## rhombohedral diantimony tritelluride, sodium substituting for antimony
r²SCAN+rVV10 results
Bader charge of the Na atom (defect charge -2): 0.82 e

## α-Ga2O3 (space group R-3c), interstitial Na
r2SCAN meta-GGA results
Bader charge of the Na atom (defect charge +1): 0.82 e

## elemental silicon (Si), sodium in an interstitial position
r2SCAN meta-GGA results
remark: may be far off, from a poor partition
Bader charge of the Na atom (defect charge +1): 0.77 e

## c-boron nitride, sodium substituting for boron
r2SCAN meta-GGA results
remark: this charge state isn't settled
Bader charge of the Na atom (defect charge +1): 0.80 e
Bader charge of the Na atom (defect charge 0): 0.80 e

## 4H-carborundum, sodium substituting for silicon, on the 2a site with 4 C neighbours at a mean 1.88 Å
r2SCAN meta-GGA results
Bader charge of the Na atom (defect charge 0): 0.78 e
Bader charge of the Na atom (defect charge -1): 0.78 e
Bader charge of the Na atom (defect charge -2): 0.78 e
Bader charge of the Na atom (defect charge -3): 0.78 e

## Al7BN8 (space group Cm, No. 8), sodium substituting for boron, an ordered alloy
r2SCAN meta-GGA results
remark: this charge state isn't settled
Bader charge of the Na atom (defect charge +1): 0.82 e

## ferroelectric lithium metaniobate, sodium substituting for lithium
r2SCAN meta-GGA results
remark: this charge state isn't settled
Bader charge of the Na atom (defect charge +4): 0.87 e
Bader charge of the Na atom (defect charge +3): 0.88 e
Bader charge of the Na atom (defect charge 0): 0.86 e

## rutile germanium(IV) oxide, sodium substituting for germanium
r2SCAN meta-GGA results
Bader charge of the Na atom (defect charge -3): 0.85 e

## IGZO (ZnInGaO4) (space group R3m, No. 160), sodium substituting for zinc
r2SCAN meta-GGA results
Bader charge of the Na atom (defect charge -1): 0.86 e

## tetraboron carbide (B4C) (space group Cm, No. 8), sodium in an interstitial position
r2SCAN meta-GGA results
remark: this charge state isn't settled
Bader charge of the Na atom (defect charge -1): 0.77 e

## MgAl2O4 spinel (space group Fd-3m), interstitial Na
r2SCAN meta-GGA results
Bader charge of the Na atom (defect charge +1): 0.83 e

## HfZrO4 (space group Cmmm), Na on Zr's site
r2SCAN meta-GGA results
Bader charge of the Na atom (defect charge -1): 0.87 e
Bader charge of the Na atom (defect charge -3): 0.87 e

## gallium(III) antimonide (GaSb), sodium in an interstitial position
r²SCAN+rVV10 results
Bader charge of the Na atom (defect charge +1): 0.80 e

## zirconium(IV) oxide (ZrO2) (space group Pca2_1, No. 29), sodium substituting for zirconium
r2SCAN meta-GGA results
remark: this charge state isn't settled
Bader charge of the Na atom (defect charge +1): 0.87 e

## α-germanium(II) telluride (space group R3m, No. 160), sodium in an interstitial position
r²SCAN+rVV10 results
Bader charge of the Na atom (defect charge +1): 0.80 e

## alpha-diarsenic triselenide, sodium substituting for arsenic, on the 4e site with 3 Se neighbours at a mean 2.42 Å
r²SCAN+rVV10 results
Bader charge of the Na atom (defect charge +2): 0.86 e
Bader charge of the Na atom (defect charge +1): 0.86 e
Bader charge of the Na atom (defect charge 0): 0.86 e
Bader charge of the Na atom (defect charge -2): 0.85 e